DFT results

[r²SCAN] intermetallic Ca₂RuIn (Pmma, orthorhombic): computed band gap = 0.0 eV
[r2SCAN+rVV10] RbCaSb (rubidium calcium antimonide) (P4/nmm, tetragonal): computed band gap = 2.1 eV
[G0W0 with spin-orbit coupling] NaBi₂VO₆ (sodium bismuth vanadium oxide) (Cc, monoclinic): computed band gap = 4.2 eV
[r²SCAN] 2H-barium manganite (P6₃/mmc, hexagonal): computed band gap = 2.7 eV
[HSE06] MgSb₂S₄ (Pnma, orthorhombic): computed band gap = 1.9 eV
[HSE06] sodium hexafluoroniobate (Fm3̄m, cubic): computed band gap = 7.6 eV
[r2SCAN+U+rVV10] MgGeTeO₆ (P312, trigonal): computed band gap = 3.5 eV
[r²SCAN] Zn₂HfO₄ (zinc hafnium oxide) (Pbca, orthorhombic): computed band gap = 3.0 eV
[r²SCAN] zirconium (Fmmm, orthorhombic), spin-paired calculation: computed band gap = 0.0 eV [experiment: Zr (hexagonal, P63/mmc): band gap 0 eV (a metal, no gap)]
[r2SCAN+U] V3O5 (Cmcm): computed band gap = 0.0 eV [experiment: V3O5 (monoclinic, low-temperature, P2/c): optical gap 0.62 eV (below the 430 K transition, optical data)]
[r2SCANh] Cs₃Bi₂Cu₃S₆ (cesium bismuth copper sulfide) (C2/m, monoclinic): computed band gap = 1.7 eV
[HSE06] BaHg₃Sc₂Ru₂O₁₂ (Pn3̄, cubic): computed band gap = 1.5 eV
[r2SCAN+rVV10] ZnAl₂SnO₅ (zinc aluminum tin oxide) (I4mm, tetragonal): computed band gap = 1.8 eV
[HSE06+D3] MgGeO₂(OH)₂ (P2₁, monoclinic): computed band gap = 5.7 eV
[r²SCAN] CdSc2S4 (Imma): computed band gap = 1.7 eV [experiment: CdSc2S4 (spinel, Fd-3m): band gap 2.3 eV]
[HSE06] MnTi₂O₆ (manganese titanium oxide) (Pbcn, orthorhombic): computed band gap = 3.0 eV
[HSE06] ZnBe(SeO₄)₂ (P4̄, tetragonal): computed band gap = 5.8 eV
[r²SCAN] Ca₅Hf₃Ge₆SiTeO₂₈ (Pm, monoclinic): computed band gap = 3.4 eV
[HSE06] CsHgF₂ (cesium mercury fluoride) (P4/nmm, tetragonal): computed band gap = 1.2 eV
[r²SCAN] intermetallic Fe₂Ni₂Ir (C2, monoclinic): computed band gap = 0.0 eV
[r2SCAN+rVV10] Ti3S4F (P1): computed band gap = 0.0 eV
[r2SCAN+rVV10] Cu2SiO3(SeO3) (P1): computed band gap = 0.7 eV
[r²SCAN] Ca2RuO5 (P212121): computed band gap = 0.2 eV
[r2SCAN+rVV10] Te₂S₃ (P3₂21, trigonal): computed band gap = 1.3 eV